## orthorhombic ZnNb2Ti3 (No. 65), at the lattice parameters of Ti3Mo2Zn
DFT-r2SCAN results
mean distance to the nearest neighbour: 2.682 Å
mean distance from the Nb site to its 14 nearest neighbours: 2.911 Å

## monoclinic Mn2V (No. 12)
DFT-r2SCAN results
remark: doubtful
mean distance from the Mn site to its 8 nearest neighbours: 2.656 Å